Mo4Rh3Pt [Fmm2]; r2SCAN; λep 0.446; electron MFP at 300 K 7.412 nm
ZrZnGa [C2/m]; r2SCAN; λep 0.255; electron MFP at 300 K 8.337 nm